Computed values

crystal	system	method	remark	result
an isolated pair of neutral Mg and P atoms	lowest electronic state found, relative to the separate atoms	scalar-relativistic PBE0	not checked against measurements	V(r = 0.125 Å) 9277.4 eV; V(r = 0.15 Å) 6838.4 eV; V(r = 0.2 Å) 4025.4 eV; V(r = 0.25 Å) 2532.4 eV; V(r = 0.3 Å) 1686.0 eV; V(r = 0.35 Å) 1183.4 eV
neutral S atom interacting with a neutral Os atom in vacuum	lowest state found, E(AB) − E(A) − E(B)	scalar-relativistic PBE0	not checked against measurements	V(r = 0.3 Å) 7127.4 eV; V(r = 0.35 Å) 4773.7 eV; V(r = 0.4 Å) 3307.1 eV; V(r = 0.45 Å) 2334.9 eV; V(r = 0.5 Å) 1678.7 eV; V(r = 0.6 Å) 925.0 eV
an isolated pair of neutral As and Re atoms	lowest electronic state found, relative to the separate atoms	scalar-relativistic MP2	not checked against measurements; lacks spin-orbit coupling, which matters here	V(r = 1.6 Å) 9.812 eV; V(r = 1.8 Å) 1.104 eV; V(r = 2 Å) -1.555 eV; V(r = 2.2 Å) -2.218 eV
neutral Si atom interacting with a neutral Ca atom in vacuum	lowest state found, E(AB) − E(A) − E(B)	scalar-relativistic PBE0	not checked against measurements	V(r = 0.15 Å) 9935.7 eV; V(r = 0.2 Å) 5699.4 eV; V(r = 0.25 Å) 3595.9 eV; V(r = 0.3 Å) 2461.9 eV; V(r = 0.35 Å) 1753.9 eV; V(r = 0.4 Å) 1238.5 eV
an isolated pair of neutral Br and Sn atoms	lowest electronic state found, relative to the separate atoms	scalar-relativistic CCSD(T)	not checked against measurements	V(r = 1.5 Å) 25.06 eV; V(r = 1.6 Å) 15.69 eV; V(r = 1.8 Å) 4.734 eV; V(r = 2 Å) -0.341 eV; V(r = 2.2 Å) -2.507 eV
an isolated pair of neutral P and Xe atoms	lowest electronic state found, relative to the separate atoms	scalar-relativistic MP2	not checked against measurements	V(r = 0.45 Å) 1985.0 eV; V(r = 0.5 Å) 1490.9 eV; V(r = 0.6 Å) 894.2 eV; V(r = 0.7 Å) 544.3 eV; V(r = 0.8 Å) 343.8 eV; V(r = 0.9 Å) 228.7 eV
neutral Ge atom interacting with a neutral Sn atom in vacuum	lowest state found, E(AB) − E(A) − E(B)	scalar-relativistic LDA	not checked against measurements	V(r = 0.3 Å) 9686.6 eV; V(r = 0.35 Å) 6514.6 eV; V(r = 0.4 Å) 4595.8 eV; V(r = 0.45 Å) 3257.5 eV; V(r = 0.5 Å) 2321.0 eV; V(r = 0.6 Å) 1275.0 eV
neutral P atom interacting with a neutral Ar atom in vacuum	lowest state found, E(AB) − E(A) − E(B)	scalar-relativistic r2SCAN	not checked against measurements	V(r = 0.15 Å) 9680.5 eV; V(r = 0.2 Å) 5570.9 eV; V(r = 0.25 Å) 3512.3 eV; V(r = 0.3 Å) 2400.5 eV; V(r = 0.35 Å) 1740.9 eV; V(r = 0.4 Å) 1243.4 eV
neutral Ne atom interacting with a neutral Zn atom in vacuum	lowest state found, E(AB) − E(A) − E(B)	scalar-relativistic PBE0	not checked against measurements	V(r = 0.45 Å) 806.6 eV; V(r = 0.5 Å) 590.0 eV; V(r = 0.6 Å) 336.6 eV; V(r = 0.7 Å) 204.6 eV; V(r = 0.8 Å) 128.4 eV; V(r = 0.9 Å) 78.87 eV
neutral F atom interacting with a neutral I atom in vacuum	lowest state found, E(AB) − E(A) − E(B)	scalar-relativistic Hartree-Fock	not checked against measurements	V(r = 0.5 Å) 941.9 eV; V(r = 0.6 Å) 537.8 eV; V(r = 0.7 Å) 328.8 eV; V(r = 0.8 Å) 208.3 eV; V(r = 0.9 Å) 129.5 eV; V(r = 1 Å) 77.79 eV
neutral K atom interacting with a neutral Pt atom in vacuum	lowest state found, E(AB) − E(A) − E(B)	scalar-relativistic LDA	not checked against measurements	V(r = 0.3 Å) 8487.9 eV; V(r = 0.35 Å) 5695.9 eV; V(r = 0.4 Å) 3930.5 eV; V(r = 0.45 Å) 2771.6 eV; V(r = 0.5 Å) 2002.7 eV; V(r = 0.6 Å) 1116.5 eV
neutral O atom interacting with a neutral Hg atom in vacuum	lowest state found, E(AB) − E(A) − E(B)	scalar-relativistic Hartree-Fock	not checked against measurements	V(r = 1.8 Å) 1.762 eV; V(r = 2 Å) 0.872 eV
neutral Ti atom interacting with a neutral V atom in vacuum	lowest state found, E(AB) − E(A) − E(B)	scalar-relativistic CCSD(T)	not checked against measurements	V(r = 0.25 Å) 5981.0 eV; V(r = 0.3 Å) 3876.4 eV; V(r = 0.35 Å) 2594.6 eV; V(r = 0.4 Å) 1804.0 eV; V(r = 0.45 Å) 1302.8 eV; V(r = 0.5 Å) 970.7 eV
neutral C atom interacting with a neutral Se atom in vacuum	lowest state found, E(AB) − E(A) − E(B)	scalar-relativistic CCSD(T)	not checked against measurements	V(r = 0.9 Å) 56.77 eV; V(r = 1 Å) 31.87 eV; V(r = 1.1 Å) 15.90 eV; V(r = 1.2 Å) 5.972 eV; V(r = 1.3 Å) 0.016 eV; V(r = 1.4 Å) -3.384 eV
neutral Mg atom interacting with a neutral Cl atom in vacuum	lowest state found, E(AB) − E(A) − E(B)	scalar-relativistic MP2	not checked against measurements	V(r = 0.125 Å) 10369.7 eV; V(r = 0.15 Å) 7615.6 eV; V(r = 0.2 Å) 4442.4 eV; V(r = 0.25 Å) 2790.7 eV; V(r = 0.3 Å) 1872.1 eV; V(r = 0.35 Å) 1331.6 eV
neutral Sn atom interacting with a neutral Pb atom in vacuum	lowest state found, E(AB) − E(A) − E(B)	scalar-relativistic r2SCAN	not checked against measurements; lacks spin-orbit coupling, which matters here	V(r = 1.2 Å) 145.5 eV; V(r = 1.3 Å) 93.64 eV; V(r = 1.4 Å) 60.54 eV; V(r = 1.5 Å) 39.17 eV; V(r = 1.6 Å) 25.20 eV; V(r = 1.8 Å) 9.861 eV
neutral Kr atom interacting with a neutral Rh atom in vacuum	lowest state found, E(AB) − E(A) − E(B)	scalar-relativistic PBE0	not checked against measurements	V(r = 0.7 Å) 786.6 eV; V(r = 0.8 Å) 487.7 eV; V(r = 0.9 Å) 302.8 eV; V(r = 1 Å) 187.5 eV; V(r = 1.1 Å) 117.6 eV; V(r = 1.2 Å) 74.79 eV
an isolated pair of neutral Sn and Xe atoms	lowest electronic state found, relative to the separate atoms	scalar-relativistic PBE0	not checked against measurements	V(r = 0.35 Å) 9741.7 eV; V(r = 0.4 Å) 6828.9 eV; V(r = 0.45 Å) 4935.7 eV; V(r = 0.5 Å) 3650.5 eV; V(r = 0.6 Å) 2056.5 eV; V(r = 0.7 Å) 1217.6 eV
an isolated pair of neutral Ca and La atoms	lowest electronic state found, relative to the separate atoms	scalar-relativistic Hartree-Fock	not checked against measurements	V(r = 1.2 Å) 90.17 eV; V(r = 1.3 Å) 63.94 eV; V(r = 1.4 Å) 46.43 eV; V(r = 1.5 Å) 34.28 eV; V(r = 1.6 Å) 25.29 eV; V(r = 1.8 Å) 13.69 eV
neutral Ne atom interacting with a neutral Rh atom in vacuum	lowest state found, E(AB) − E(A) − E(B)	scalar-relativistic PBE0	not checked against measurements	V(r = 0.2 Å) 8430.7 eV; V(r = 0.25 Å) 5198.5 eV; V(r = 0.3 Å) 3384.4 eV; V(r = 0.35 Å) 2321.0 eV; V(r = 0.4 Å) 1661.6 eV; V(r = 0.45 Å) 1217.2 eV
neutral Na atom interacting with a neutral Pb atom in vacuum	lowest state found, E(AB) − E(A) − E(B)	scalar-relativistic PBE0	not checked against measurements	V(r = 0.6 Å) 769.0 eV; V(r = 0.7 Å) 458.4 eV; V(r = 0.8 Å) 288.0 eV
neutral Ne atom interacting with a neutral Pd atom in vacuum	lowest state found, E(AB) − E(A) − E(B)	scalar-relativistic r2SCAN	not checked against measurements	V(r = 0.5 Å) 908.7 eV; V(r = 0.6 Å) 502.3 eV; V(r = 0.7 Å) 294.1 eV; V(r = 0.8 Å) 180.6 eV; V(r = 0.9 Å) 113.9 eV; V(r = 1 Å) 72.23 eV
an isolated pair of neutral Te and I atoms	lowest electronic state found, relative to the separate atoms	scalar-relativistic LDA	not checked against measurements	V(r = 0.8 Å) 780.7 eV; V(r = 0.9 Å) 497.8 eV; V(r = 1 Å) 319.4 eV; V(r = 1.1 Å) 209.2 eV; V(r = 1.2 Å) 140.2 eV; V(r = 1.3 Å) 95.44 eV
an isolated pair of neutral C and Au atoms	lowest electronic state found, relative to the separate atoms	scalar-relativistic PBE0	not checked against measurements	V(r = 0.2 Å) 7469.9 eV; V(r = 0.25 Å) 4608.9 eV; V(r = 0.3 Å) 3019.1 eV; V(r = 0.35 Å) 2037.5 eV; V(r = 0.4 Å) 1416.9 eV; V(r = 0.45 Å) 1015.8 eV
neutral As atom interacting with a neutral Lu atom in vacuum	lowest state found, E(AB) − E(A) − E(B)	scalar-relativistic LDA	not checked against measurements	V(r = 1.4 Å) 28.06 eV; V(r = 1.5 Å) 17.33 eV; V(r = 1.6 Å) 10.18 eV; V(r = 1.8 Å) 1.795 eV; V(r = 2 Å) -2.081 eV; V(r = 2.2 Å) -3.563 eV
neutral Mo atom interacting with a neutral Lu atom in vacuum	lowest state found, E(AB) − E(A) − E(B)	scalar-relativistic CCSD(T)	not checked against measurements	V(r = 1.5 Å) 17.24 eV; V(r = 1.6 Å) 9.820 eV; V(r = 2.2 Å) -1.081 eV
neutral K atom interacting with a neutral Y atom in vacuum	lowest state found, E(AB) − E(A) − E(B)	scalar-relativistic PBE0	not checked against measurements	V(r = 2 Å) 4.287 eV; V(r = 2.2 Å) 2.231 eV; V(r = 2.4 Å) 1.166 eV; V(r = 2.6 Å) 0.562 eV; V(r = 2.8 Å) 0.198 eV; V(r = 3 Å) -0.012 eV
an isolated pair of neutral C and Bi atoms	lowest electronic state found, relative to the separate atoms	scalar-relativistic LDA	not checked against measurements; lacks spin-orbit coupling, which matters here	V(r = 1.4 Å) 5.623 eV; V(r = 1.5 Å) 1.100 eV; V(r = 1.6 Å) -1.691 eV; V(r = 1.8 Å) -4.137 eV; V(r = 2 Å) -4.429 eV
neutral Li atom interacting with a neutral Ar atom in vacuum	lowest state found, E(AB) − E(A) − E(B)	scalar-relativistic r2SCAN	not checked against measurements	V(r = 0.6 Å) 111.1 eV; V(r = 0.7 Å) 74.27 eV; V(r = 0.8 Å) 52.34 eV; V(r = 0.9 Å) 37.17 eV; V(r = 1 Å) 25.97 eV; V(r = 1.1 Å) 17.82 eV
neutral N atom interacting with a neutral Te atom in vacuum	lowest state found, E(AB) − E(A) − E(B)	scalar-relativistic r2SCAN	not checked against measurements	V(r = 0.15 Å) 11834.0 eV; V(r = 0.2 Å) 6848.1 eV; V(r = 0.25 Å) 4238.2 eV; V(r = 0.3 Å) 2786.2 eV; V(r = 0.35 Å) 1937.1 eV; V(r = 0.4 Å) 1402.4 eV
an isolated pair of neutral W and Hg atoms	lowest electronic state found, relative to the separate atoms	scalar-relativistic PBE0	not checked against measurements; lacks spin-orbit coupling, which matters here	V(r = 2 Å) 5.030 eV; V(r = 2.2 Å) 1.779 eV; V(r = 2.4 Å) 0.347 eV; V(r = 2.6 Å) -0.216 eV; V(r = 2.8 Å) -0.379 eV
neutral Na atom interacting with a neutral Mo atom in vacuum	lowest state found, E(AB) − E(A) − E(B)	scalar-relativistic ωB97M-V	not checked against measurements	V(r = 1.1 Å) 57.39 eV; V(r = 1.2 Å) 38.55 eV; V(r = 1.3 Å) 26.11 eV; V(r = 1.4 Å) 17.61 eV; V(r = 1.5 Å) 12.13 eV; V(r = 1.6 Å) 8.550 eV